Computed values

## TiSnS4 [P-3m1, trigonal], neutral point defect Ti_Sn, 36-atom cell
RS-DDH results
theoretical largest energy gap near the Fermi level: 0.653 eV
theoretical highest occupied to lowest unoccupied eigenvalue gap: 0.653 eV